Simulation summary

orthorhombic Mn3S6Sb2 (Cmc21, orthorhombic) | PBEsol+U, on the structure from r²SCAN+rVV10 | electronic dielectric constant: 11.81
monoclinic zinc metatitanate (ZnTiO3) (P21/c, monoclinic) | r²SCANh | electronic dielectric constant: 5.10 | frequency of the lowest Γ-point optical mode: 79 1/cm | highest zone-centre phonon wavenumber with the longitudinal-optical (LO) correction: 786 1/cm
tetragonal BeP2Si (P-4m2, tetragonal) | r²SCAN | electronic dielectric constant: 8.68 | frequency of the lowest Γ-point optical mode: 199 1/cm | highest zone-centre phonon wavenumber with the longitudinal-optical (LO) correction: 629 1/cm | mean wavenumber of the polar vibrational modes: 393 1/cm
tetragonal BBe2CuS4 (I-42m, tetragonal) | r²SCAN | electronic dielectric constant: 6.19 | frequency of the lowest Γ-point optical mode: 145 1/cm | highest zone-centre phonon wavenumber with the longitudinal-optical (LO) correction: 690 1/cm | mean wavenumber of the polar vibrational modes: 544 1/cm
triclinic CaFe3Na4O16P4 (P-1, triclinic) | HSE06, on the structure from r²SCAN+U | electronic dielectric constant: 2.77
cubic CuK3O (Pm-3m, cubic) | r²SCAN | electronic dielectric constant: 4.83 | frequency of the lowest Γ-point optical mode: 61 1/cm | highest zone-centre phonon wavenumber with the longitudinal-optical (LO) correction: 288 1/cm | mean wavenumber of the polar vibrational modes: 101 1/cm
monoclinic Al2BeN4Si (Pc, monoclinic) | r²SCAN | electronic dielectric constant: 4.23 | frequency of the lowest Γ-point optical mode: 252 1/cm | highest zone-centre phonon wavenumber with the longitudinal-optical (LO) correction: 1016 1/cm | mean wavenumber of the polar vibrational modes: 654 1/cm
hexagonal LN (LiNbO3) (P63, hexagonal) | HSE06 | electronic dielectric constant: 4.71 | frequency of the lowest Γ-point optical mode: 211 1/cm | highest zone-centre phonon wavenumber with the longitudinal-optical (LO) correction: 879 1/cm [measured: LiNbO3 (R3c): electronic permittivity = 4.5 (single crystal, at 1060 nm, square of refractive index at 1.06 um)]
monoclinic Cu2Nb4O21Ti5 (C2, monoclinic) | HSE06 | electronic dielectric constant: 4.87
orthorhombic O10Sn2Ti3 (Cmm2, orthorhombic) | HSE06 | electronic dielectric constant: 5.02 | frequency of the lowest Γ-point optical mode: -78 1/cm | highest zone-centre phonon wavenumber with the longitudinal-optical (LO) correction: 809 1/cm
BeTiGeO5 (Pnma) | r²SCAN | electronic dielectric constant: 4.39 | frequency of the lowest Γ-point optical mode: 55 1/cm | highest zone-centre phonon wavenumber with the longitudinal-optical (LO) correction: 1119 1/cm
cubic CaF6Hf (Fm-3m, cubic) | r²SCAN | electronic dielectric constant: 1.88 | lowest optical phonon frequency: -7 1/cm | highest zone-centre phonon wavenumber with the longitudinal-optical (LO) correction: 643 1/cm | highest principal index of refraction: 1.37 | largest principal value of Z*(Hf): 4.43 e